Simulation summary

crystal	symmetry	system	theory	remark	result
amorphous Al2O3 with 7.2 OH per nm²	-	band of the symmetric C-H stretch of CH3 bonded to Si (3 modes per cell) at the reacting site after the step O-H* + SiMe3(NMe2) → O-SiMe3* + HNMe2, 1.1 nm² cell	r²SCAN+rVV10	such values missed their lab check in r2SCAN+rVV10; one small patch, and a learned potential made the glass; the product may have lower forms	intensity-weighted mean harmonic frequency 3002 cm⁻¹; anharmonic frequency (Morse estimate) 2874 cm⁻¹; ν̃_harm with H replaced by ²H 2156 cm⁻¹
hydroxylated (-111)-oriented monoclinic HfO2 surface with 2.3 × 10¹⁴ terminal and 2.3 × 10¹⁴ bridging OH per cm²	-	band of the skeletal bend at W bonded to five F and two O (mixed with the Hf-F stretch of F bonded to Hf and W; skeletal bend at Hf bonded to F and six O; the 2nd highest in wavenumber of 3 such; 3 modes per cell) at the reacting site after the step O-H* + WF6 → O-WF5* + HF, simulation cell of 1.3 nm²	r²SCAN+rVV10	such values missed their lab check in r2SCAN+rVV10; the product may have lower forms; less sure, as it couples to atoms that were held	intensity-weighted mean harmonic frequency 424 cm⁻¹; ν̃_harm with H replaced by ²H 420 cm⁻¹
Si(110) slab with H atoms on the remaining surface sites	-	loss peak (mostly the symmetric Si-H stretch of SiH2 bonded to C and Si) in the infrared difference spectrum (after less before, reacting groups only, field normal to the surface, 20 cm-1 line width) of the step SiH2CH3* → SiH* + CH4(g) (at two bonded surface atoms (Si-SiH2CH3 and Si-H)), simulation cell of 1.3 nm²	r²SCAN+rVV10	the product may have lower forms	harmonic frequency 2199 cm⁻¹
alpha-quartz SiO2	P3221	B on Si's site, charge -1, C2 symmetry, local vibrational mode: the 2nd highest of 2, in a phonon gap	PBEsol at r²SCAN's lattice	its lab check passed, but had no case like this; may lie within the host's longitudinal optical band	harmonic vibrational frequency 884 cm⁻¹
4H-silicon carbide	P6_3mc	Mg_{Si} center, 4H polytype, charge -2, C3v symmetry, local vibrational mode: the 3rd highest of 4, mostly of atoms other than the defect's Mg, degenerate, in a phonon gap	RPBE at r²SCAN's lattice	its lab check passed, but had no case like this	harmonic vibrational frequency 694 cm⁻¹
β-Si3N4(0001) with 6.0 NH2/nm² and 6.0 NH/nm²	-	gain peak (mostly the symmetric N-H stretch of weakly hydrogen-bonded NH2 bonded to Si; the higher in wavenumber of 2 such) in the infrared difference spectrum (after less before, reacting groups only, field normal to the surface, 20 cm-1 line width) of the step N-H* + Hf(MeCp)2Me(OMe) → N-Hf(MeCp)2(OMe)* + CH4, simulation cell of 1.5 nm²	r²SCAN+rVV10	such values missed their lab check in r2SCAN+rVV10; the product may have lower forms	harmonic frequency 3496 cm⁻¹
gaseous RhOF2⁻	-	triplet, anion of: difluorooxorhodium	ωB97X-D3(BJ)	-	harmonic frequency 1 of 6 (lowest to highest) 127 cm⁻¹; harmonic frequency 2 of 6 (lowest to highest) 192 cm⁻¹; harmonic frequency 3 of 6 (lowest to highest) 206 cm⁻¹; harmonic frequency 4 of 6 (lowest to highest) 486 cm⁻¹; harmonic frequency 5 of 6 (lowest to highest) 506 cm⁻¹; harmonic frequency 6 of 6 (lowest to highest) 928 cm⁻¹
hydroxylated (0001) surface of hexagonal La2O3 with 10.0 OH groups per square nanometer	-	band of the O-H stretch of hydrogen-bonded OH bonded to two La (one mode per cell), simulation cell of 1.2 nm²	r²SCAN+rVV10	such values missed their lab check in r2SCAN+rVV10; one of several forms of this termination	harmonic frequency 3669 cm⁻¹; ν̃_harm with H replaced by ²H 2671 cm⁻¹
zinc-blende SiGe	F-43m	(Sn_{Ge} + H_{i}) complex, an ordered alloy, charge -1, C3v symmetry, local vibrational mode: the 3rd highest of 4, mostly of atoms other than the defect's H, degenerate	PBEsol at r²SCAN's lattice	the cell may be too small	ω_harm (64-site cell, 1 k-point) 415 cm⁻¹
zinc-blende ZnSe	F-43m	Al on Zn's site, charge +1, Td symmetry, local vibrational mode: the only one, 3-fold degenerate	HSE06 at r²SCAN's lattice	-	ω_harm (64-site cell, 1 k-point) 363 cm⁻¹
gaseous BaH2⁺	-	doublet, rearranged, cation of: barium dihydride	ωB97X-D3(BJ)	-	harmonic frequency 1 of 3 (lowest to highest) 326 cm⁻¹; harmonic frequency 2 of 3 (lowest to highest) 416 cm⁻¹; harmonic frequency 3 of 3 (lowest to highest) 4376 cm⁻¹
gaseous BClBr⁻	-	singlet, anion of: bromochloroboron	ωB97X-D3(BJ)	-	harmonic frequency 1 of 3 (lowest to highest) 194 cm⁻¹; harmonic frequency 2 of 3 (lowest to highest) 408 cm⁻¹; harmonic frequency 3 of 3 (lowest to highest) 568 cm⁻¹